First-principles data

Crystal  Space group  Case  Functional  Result
Ta2AlC MAX phase  P63/mmc, no. 194  -2.4% (10-10) biaxial strain  PBEsol  N(E) within ~0.2 eV of EF 0.324 states/eV per atom; energy relative to the unstrained structure 20.85 meV atom⁻¹; mean in-plane normal stress in the tension-positive convention -10.15 GPa
Sc5Ga3N8  Pmmm, no. 47  constrained to the Sc5In3N8 lattice  GW (G0W0@HSE06)  theoretical Eg^dir 1.940 eV
Au3Ag2  C2/m, no. 12  +2.4% (001) biaxial strain  EAM (force field)  energy relative to the unstrained structure 6.075 meV atom⁻¹; mean in-plane normal stress in the tension-positive convention 2.196 GPa
MgCd2ZnO4  Pmm2, no. 25  -  PBEsol  B0 117 GPa